DFT results

Within r2SCAN, AgAuZr$_6$(100) surface (I4/mmm) (6.7 Å thick) is found to have a mean NN distance of 2.963 angstrom, a film thickness measured between the outermost atomic centers of 4.558 angstrom and a shortest nearest-neighbor distance of 2.843 angstrom.
A Cd substitutional on Cu ($\mathrm{Cd_{Cu}}$) (next to 3 Ag, 3 Co and 6 Cu) in CuAg$_2$Co (P3m1) (8.33% Cd-doped) was studied in r2SCAN, where its largest local magnetic moment (spin contribution) equals 2.077 Bohr magnetons.
Within vdW-DF-C09, Sc$_4$CNO$_2$(100) surface (I4/mmm) (9.0 Å thick) is found to have an E$_{vac}$ − E$_F$ of 2.37 eV.
An atomically thin sheet of W$_2$S$_3$Te (P2/m) (3 monolayers) was studied in LDA (remark: doubtful), where its ionization potential (IP) equals 4.59 eV.
ZrIrSn (Pnma) was studied in SCAN, where its calculated bandgap energy equals 0.00 eV.
Within HSEsol, the neutral Sb vacancy ($\mathrm{V_{Sb}}$) (6-fold site) in BiSbSTe$_2$ (P1) (30-atom supercell) (remark: doubtful: the k-mesh, or the interpolation on it, may be too coarse) is found to have a calculated largest energy gap near the Fermi level of 0.734 eV.
Within PBEsol, SnCa$_4$Te$_5$ (I4/mmm) (remark: doubtful: the k-mesh, or the interpolation on it, may be too coarse) is found to have an E$_{onset}$ (α = 10 μm⁻¹) of 1.603 eV, a reflectivity R(λ = 589 nm) of 11.75 % and an index of refraction at 589 nm of 1.797.
Within HSE06, a Nb substitutional on Si ($\mathrm{Nb_{Si}}$) in β-cristobalite SiO$_2$ (I$\bar{4}$2d) (1/16 substitution) is found to have a calculated largest energy gap near the Fermi level of 4.432 eV, a calculated electronic gap between occupied and empty levels of 2.299 eV and a total spin magnetic moment of the cell of 1 Bohr magnetons. Experiment gives undoped SiO2 (phase not stated) a band gap of 8.8 eV (approximate value).
Within vdW-DF3-opt2, Mg$_4$SbAsN (Cmcm) (remark: doubtful: it includes the strain energy of another functional's geometry) is found to have a formation energy referenced to the I4/mmm phases of Mg$_4$Sb$_2$N and Mg$_4$As$_2$N of 15.83 meV per atom.
Within PBEsol+D3(BJ)+SOC, an Ag substitutional on Au ($\mathrm{Ag_{Au}}$) in Cu$_2$Au (P6$_3$/mmc) (25% Ag-doped) is found to have an electronic density of states near the Fermi level (within about 0.4 eV) of 0.325 states/eV per atom.
Within r2SCAN-L, As substituting for C (4-fold site) in GeSi3C3Sn (Amm2) (1 in 12) is found to have an electronic density of states near the Fermi level (within about 0.4 eV) of 0.112 states/eV per atom.
Within DD-r2SCANH, NbTaCd$_2$O$_7$ (Cm) is found to have a calculated bandgap energy of 5.86 eV.
TaMoVO$_6$(100) surface (P$\bar{4}$2$_1$m) (7.1 Å thick) was studied in HSE06, where its ionization potential (IP) equals 6.20 eV.
Within HISS, Cd$_2$SSe(100) surface (Pmmn) (9.7 Å thick) (remark: doubtful) is found to have an EA of 5.06 eV.
Cu$_9$AuPt$_2$ (P4/mmm) was studied in r2SCAN, where its cell parameter a equals 3.706 angstrom and its length of lattice vector c equals 11.06 angstrom.
Within PBEsol, the neutral O vacancy ($\mathrm{V_{O}}$) (site 1 of 3) in SnMn$_4$O$_8$ (C2/m) (26-atom supercell) (remark: not the ground state) is found to have a total spin magnetic moment of the cell of 32 Bohr magnetons and a largest local magnetic moment (spin contribution) of 3.369 Bohr magnetons.
Au$_2$CaGe$_2$ (I4/mmm) was studied in r2SCAN, where its cell parameter a equals 4.447 angstrom and its length of lattice vector c equals 10.34 angstrom. In experiments on it, a = 4.43, c = 10.23 Å (ThCr2Si2 type, X-ray diffraction).
Within HSE06, AlIn$_3$N$_4$(11$\bar{2}$0) surface (R$\bar{3}$m) (8.0 Å thick) is found to have a calculated minimum direct band gap of 0.303 eV.
An Ir substitutional on Co ($\mathrm{Ir_{Co}}$) (site 1 of 2) in Co$_2$YLa (C2) (1/14 substitution) was studied in MACE-MPA-0 (machine-learned potential), where its substitution energy E$_{sub}$ equals -1.26 eV.
InAl$_5$Sb$_6$ (P31m) was studied in PET-OMAD-S+D3(BJ) (machine-learned potential), where its transverse acoustic velocity v$_T$ in polycrystalline form equals 2.312 km s⁻¹ and its elastic-constant Debye temperature T$_D$ equals 250.4 K.
Within HSE06, a neutral native As interstitial ($\mathrm{As_{i}}$) in SrAs (Immm) (supercell size: 32 atoms, chemical potential limit: Sr-rich) (remark: doubtful: it includes the strain energy of another functional's geometry) is found to have an E$_f$ of 2.63 eV.
Neutral Zn on the Al site ($\mathrm{Zn_{Al}}$) (13-fold site) in Al$_6$Zn$_2$Rh (P31m) (27-atom supercell) was studied in PBEsol, where its electronic density of states near the Fermi level (within about 0.4 eV) equals 0.364 states/eV per atom.
Cu substituting for Zn (site 1 of 2) in Cd3ZnS4 (P3m1) (1 in 6) was studied in PBEsol+DMFT, where its maximum PM-phase persistent d-shell moment equals 0.006 Bohr magnetons and its maximum equal-time d-shell moment equals 0.159 Bohr magnetons.
MnV$_3$Zr$_2$ (R$\bar{3}$m) was studied in AM05, where its electronic density of states near the Fermi level (within about 0.4 eV) equals 1.114 states/eV per atom.